the (010) PtNiGe2 surface (Pmc2_1, orthorhombic) (18.2 Å thin film) was studied in PBEsol, where its work function equals 4.80 eV.